Nb at the Σ3 (112)[1-10] symmetric tilt grain boundary in bcc Mo, one solute atom per 0.73 nm² by r²SCAN (remark: only its sign was checked against measurements) => Rice-Wang change in the work of separation per solute atom (negative if embrittling) (solute at its most stable site on either fracture surface) -0.15 eV, change in the work of separation per area (solute at its most stable site on either fracture surface) -0.03 J/m²
gas-phase reaction Ru(C2H5)Cp(CO) + Si(OH)3(Si(OH)3) → Ru(Si(OH)3)2(C2H5)Cp(CO), second reactant: a molecular model of an oxygen vacancy, which is an Si-Si bond; surface modeled: silica by PW6B95-D3(BJ)//ωB97X-D3(BJ) (remark: not checked against measurements) => reaction enthalpy at 298 K -154.7 kJ/mol
CuAl2 (I4/mcm), dissolved Cr, rich limits set by the pure elements or spontaneous vacancies, ignoring other compounds by RPBE on r²SCAN geometries (remark: the same calculation in r2SCAN missed its lab check; this route is in doubt) => equilibrium activation energy of diffusion by Al vacancies, from its most stable site (Cu-rich) 1.65 eV, equilibrium activation energy of diffusion by Al vacancies, from its most stable site (Al-rich) 2.22 eV
surface-bound Al(N(CH₃)₂)F on the aluminum/cobalt-terminated (110) facet of CoAl by rev-vdW-DF2 => net Bader charge on the adsorbate 0.22 e, work function change on adsorption (one adsorbate per 0.91 nm²) -0.14 eV, highest harmonic wavenumber of the adsorbate 2978 cm-1
non-crystalline Al₂O₃ carrying 7.2 OH per nm² of surface, C atom (bonded to H, O and 2 C) of intact adsorbed AlMe2(OiPr), surface coverage 0.90 nm⁻² by r²SCAN ΔSCF on r²SCAN+rVV10 geometries (remark: its lab check passed, but had no case like this; one small patch, and a learned potential made the glass; the surface is metastable, as it has a lower form; a bond of the surface opens) => core-level C 1s binding energy (from the vacuum level of the adsorbate-free surface, calibrated to one measured line) 291.64 eV
gas-phase dissociative electron attachment e⁻ + MoPhF5 → MoF5⁻ + Ph by PBE0-D3(BJ)//ωB97X-D3(BJ) (remark: not checked against measurements) => thermochemical threshold energy at 0 K -1.77 eV
O-covered Ir(111) (0.25 ML, fcc sites, 2×2), surface Ir atom (bonded to O and 9 Ir, and to S of the adsorbate; 1.1 Å below the adsorbate-free surface's top heavy atom; one of 2 alike) beside adsorbed atomic S, surface coverage 0.98 nm⁻² by r²SCAN on r²SCAN+rVV10 geometries => Bader charge of Ir (ground state) 0.28 e, Bader charge of Ir (with the core hole, counting its charge) 0.12 e
near-interface N_O plus H in an a-Al₂O₃/a-InGaZn₄O₇ stack, 6.4 angstroms inside the InGaZn₄O₇ (amorphous) from interface 1 by HISS (remark: one site in one model; includes a wider rearrangement of the stack; its depth differs with its charge; not checked against measurements) => binding energy (positive if bound) relative to a free H atom (charge +3 before and after) 4.11 eV, binding energy (positive if bound) relative to a free H atom (Fermi level at mid-gap of amorphous InGaZn4O7) 4.07 eV
the gas-phase dissociative electron attachment e⁻ + PMe2(NCO) → PMe2 + NCO⁻ by B2GP-PLYP-D3(BJ)//ωB97X-D3(BJ) (remark: not checked against measurements) => thermochemical threshold energy at 0 K 0.36 eV
non-crystalline In–Ga–Zn oxide with [In]:[Ga]:[Zn] = 2:2:1, O atom (bonded to 2 Ga; to 1 In and 2 Ga without the defect; 3.38 Å from the defect) at interstitial H (charge -1; as a hydroxyl; nearest metals In at 2.6 Å, In at 2.8 Å, In at 2.9 Å, Ga at 3.0 Å and In at 3.1 Å) by HSE06 on r²SCAN geometries (remark: such values missed their lab check; a learned potential made the glass; the structure isn't a minimum in HSE06; metals trap two of the electrons, and in HSE06 such forms are almost never as stable as charge +1; includes a lasting rearrangement of the glass) => quadrupole coupling C_Q of ¹⁷O -4.57 MHz
ruthenium (0001) with 100% of its fcc hollows filled by adsorbed H, reaction MoO2Cl2 → MoOCl2* + O*, surface cell area 1.01 nm² by r²SCAN+rVV10 => Bader charge of the reacting Ru atom at the transition state 0.37 e, Bader charge of the reacting Mo atom at the transition state 1.96 e, Bader charge of the reacting O atom at the transition state -0.85 e
an adlayer of CH3CH(CH2)CH3 on Al-terminated Al3Ti(110), 1.4 nm² cell by rev-vdW-DF2 (remark: at best metastable in rev-vdW-DF2; may be far too high, as forms that rebuild the surface were set aside) => work function (6.4 per nm²) 4.08 eV
gaseous LaMe, name: methyllanthanum by CCSD(T)//ωB97X-D3(BJ) (remark: not checked against measurements) => adiabatic ionization energy 5.56 eV, vertical electron affinity 0.58 eV, adiabatic electron affinity 0.65 eV, anion vertical detachment energy 0.73 eV
hawleyite (CdS), B at the Cd position (BCd), using elemental reference phases for the atomic chemical potentials by rev-vdW-DF2 with HSE06 band edges (remark: not checked against measurements) => formation energy with Fermi level in mid gap 1.33 eV, most stable charge with Fermi level in mid gap 1 e
non-crystalline In–Ga–Zn oxide with [In]:[Ga]:[Zn] = 1:2:1, O atom (neighbours Ga at 1.83 Å (which has 3 O), Zn at 1.99 Å (4 O), In at 2.12 Å (5 O); 2.9 Å from the defect) at an O vacancy holding one H (charge 0; as H on metal; the missing O was bonded to 1 In, 2 Ga and 1 Zn; nearest metals Ga at 1.7 Å, In at 1.8 Å, Ga at 2.1 Å, Zn at 2.6 Å and Zn at 3.6 Å) by HSE06 on r²SCAN geometries (remark: a learned potential made the glass; this form is never the stable one in HSE06) => net s spin on the atom (in its PAW sphere) 0.004 electrons, net p spin on the atom (in its PAW sphere) 0.053 electrons
β-SiC, H in an interstitial position (Hᵢ), 3C polytype, charge 0, spin 1/2, about Cs symmetry, nucleus: C with 4 Si at 1.88 to 1.89 Å, 3.56 Å from the atom with the most spin, mean of 3 alike by r²SCAN on HSE06 geometries (remark: this charge is never the stable one; the cell is far too small for this state; in a test radical the isotropic part was over 25% off the all-electron value) => isotropic ¹³C hyperfine coupling a 21.8 MHz, axial ¹³C hyperfine coupling b (A∥ = a + 2b) 0.09 MHz
bare copper(111), reaction Ru(tmm)(CO)3 → Ru(tmm)(CO)2* + CO* (Ru(tmm)(CO)3 = tricarbonyl(trimethylenemethane)ruthenium) at a full inhibitor layer of trichloro(propyl)silane (bound by Si(nPr)Cl3 → SiC3H7Cl2* + Cl*; 2.0 per nm²), 1.48 nm² periodic slab, gas held at 10 Pa by transition-state theory on optB88-vdW//r²SCAN+rVV10 (remark: not checked against measurements; a spectator ligand has slipped on or left its metal; the inhibitors move aside, over an unknown barrier; with estimated vibrations) => Arrhenius activation energy of the reaction from the adsorbed state (250 °C) 2.09 eV, log10 of the rate constant of the reaction from the adsorbed state in s⁻¹ (250 °C) -7.1, log10 of the reverse rate constant in s⁻¹ (250 °C) 12.9, log10 of the forward rate per site in s⁻¹, ignoring the reverse reaction (250 °C) -14.9
wurtzite AlN co-doped with Ca (8.33% of cation sites) and Zr (8.33% of cation sites), (0001) film, ε_xx = ε_yy = +3%, single SQS cell (Al₄₀Ca₄Zr₄N₄₈), single ferroelectric domain by PBEsol (remark: not checked against measurements) => piezoelectric constant e33 2.72 C/m², piezoelectric constant e31 -0.54 C/m², piezoelectric constant e15 -0.17 C/m², piezoelectric constant e31,f of a clamped film -2.10 C/m²
a C dangling bond (backed by three Si) near the interface of SiO2 on the polar faces of 4H-SiC (model 3), 0.9 Å into the 4H-SiC from interface 2, the C face, (000-1), of 4H-SiC against SiO2 by HISS (remark: one site in one model; one charge is only metastable; the same calculation in HSE06 failed its lab check) => transition level above valence band of 4H-SiC (+1/0) -0.13 eV
N2O adsorbed on bare monoclinic ZrO2(-111), coverage 0.75 per nm², intact by r²SCAN+rVV10 => deformation energy of the surface 0.03 eV, deformation energy of the adsorbate 0.01 eV, interaction energy of the deformed adsorbate and surface -0.58 eV, nonlocal dispersion term of the adsorption energy -0.17 eV, zero-point energy change on adsorption 0.03 eV, highest harmonic wavenumber of the adsorbate 2366 cm-1
Si-I, Ti in an interstitial position (Tiᵢ), charge +2, spin 1, about C3v symmetry, nucleus: Si with 4 Si at 2.34 to 2.42 Å and 1 Ti at 2.51 Å, 2.51 Å from the atom with the most spin by r²SCAN on HSE06 geometries (remark: the isotropic part lacks core polarization) => isotropic ²⁹Si hyperfine coupling a 9.54 MHz, axial ²⁹Si hyperfine coupling b (A∥ = a + 2b) 0.29 MHz
cubic ZrN, Sb at the Zr position (SbZr) by RPBE (remark: not checked against measurements) => relaxation volume 6.0 Å³, slope of the formation energy with tensile biaxial strain in the (001) plane -139 meV/%, slope of the formation energy with tensile strain under uniaxial stress along [100] -57 meV/%
gaseous MoOClI, name: chloroiodooxomolybdenum by ωB97X-D3(BJ) => Mo-O distance 1.637 Å, Mo-Cl distance 2.268 Å, Mo-I distance 2.586 Å, Cl-Mo-I angle 121 degrees, Cl-Mo-O angle 122 degrees, I-Mo-O angle 118 degrees
amorphous In-Ga-Zn oxide (In:Ga:Zn = 1:3:2), O atom (bonded to 3 Ga; 2.70 Å from the defect) at an O vacancy holding one H (charge +1; as H on metal; the missing O was bonded to 3 Ga; nearest metals Ga at 1.7 Å, Ga at 2.0 Å, Ga at 2.2 Å, Ga at 3.5 Å and Ga at 3.5 Å) by HSE06 on r²SCAN geometries (remark: such values missed their lab check; a learned potential made the glass; the sign means little, as η is near 1) => quadrupole coupling C_Q of ¹⁷O 3.81 MHz
the reaction MoO2Cl2* + H* → MoO2Cl* + HCl* on Si-terminated Mo3Si(110) by harmonic transition-state theory on rev-vdW-DF2 (remark: this method missed its lab check on barriers) => log10 of the forward rate constant in s⁻¹ (200 °C, per site at unit coverages) 2.1, log10 of the forward rate constant in s⁻¹ (300 °C, per site at unit coverages) 4.2, log10 of the forward rate constant in s⁻¹ (400 °C, per site at unit coverages) 5.7, log10 of the backward rate constant in s⁻¹ (300 °C, per site at unit coverages) 8.7
trigonal Te, N at a substitutional site (NTe) by r²SCAN+rVV10 with HSE06 band edges + a hydrogenic model with r²SCAN's band mass (remark: an unsure finite-size correction; spin-orbit coupling matters here, and is left out; this method missed its lab check) => transition level above valence band (0/-1) 0.00 eV, transition level below conduction band (0/-1) 0.61 eV
slab model of the orthorhombic Pbcn HfO₂ (111) surface (free-standing, 5 cation layers), planes indexed in a 4.9 × 5.7 × 5.2 Å lattice, strained by +3% along both in-plane axes, bare surfaces by r²SCAN+rVV10 (remark: this method missed its lab check) => change from the bulk in the spacing between cation layers 1 and 2 (counted from the surface, mean of both faces) 0.2 %, change from the bulk in the spacing between cation layers 2 and 3 (counted from the surface, mean of both faces) 0.3 %
stack of HfO₂ (monoclinic, (010) orientation) between TiN(001) electrodes with its oxygen content raised by 7.5 atoms/nm², O atom (bonded to 1 Ti at 1.96 Å and 2 Hf at 2.14 to 2.17 Å; 2.8 Å from the defect's centre; 1.9 Å into the monoclinic HfO2(010) from the electrode's outer plane) at an N vacancy (in the electrode's outer plane) in a stack by r²SCAN ΔSCF (remark: atoms' shifts narrowly missed their lab check; one small model of the interface; includes a wider rearrangement of the stack; atoms move off their sites) => core-level O 1s binding-energy shift (relative to the same atom without the defect) 0.66 eV
amorphous Si3N4 with 4.3 NH2 and 4.3 NH per nm², TiCl4 adsorbed on a full inhibitor layer of acetylacetone (enol) (bound by Hacac + NH2* → C5H7O2* + NH3; 3.4 per nm²), less one molecule per cell,, 1.16 nm² cell by transition-state theory on optB88-vdW//r²SCAN+rVV10 (remark: not checked against measurements; one patch of a glass that a learned potential made; the slab has a lower form; with estimated vibrations) => Arrhenius activation energy of molecular desorption (250 °C) 1.10 eV, log10 of the rate constant of molecular desorption in s⁻¹ (150 °C) 5.1, log10 of the rate constant of molecular desorption in s⁻¹ (250 °C) 7.6, log10 of the rate constant of molecular desorption in s⁻¹ (350 °C) 9.3
tmeda adsorbed on Ni/Si-terminated NiSi(111), tmeda: tetramethylethylenediamine by r²SCAN+rVV10//rev-vdW-DF2 (remark: the same calculation in rev-vdW-DF2 missed its lab check on binding energies) => harmonic free energy of adsorption at 10 Pa (200 °C) -0.41 eV, harmonic free energy of adsorption at 10 Pa (300 °C) -0.10 eV, harmonic free energy of adsorption at 10 Pa (400 °C) 0.20 eV
zinc-blende InP (F-43m), Ge on P's site, charge -1, no free-carrier scattering, 1e20 defects/cm³, 300 K, relaxation-time approximation by r²SCAN + T-matrix and Boltzmann transport (remark: this method missed its lab check on dopants that give free carriers; the defect's scattering is probably a little low) => phonon frequency (below which 50% of the heat is carried) 1.3 THz, phonon mean free path (below which 50% of the heat is carried) 400 nm
gaseous AlEt3(NMe3) by PBE0-D3(BJ) => Al-C distance (centre to ligand) 1.994 Å, Al-N distance (centre to ligand) 2.085 Å, intrinsic atomic orbital charge on the central Al 0.99 e, Bader charge on the central Al 2.33 e